{"compound": "B3 beryllium telluride", "system": "(110)-oriented surface, 9.9 Å film", "method": "r2SCAN+D4", "ionization potential (IP) [eV]": 5.52}
{"compound": "NaAgCl₂", "space_group": "P4/mmm", "system": "(110)-oriented surface, 5.5 Å film", "method": "HSE06@PBE", "calculated bandgap energy [eV]": 3.28}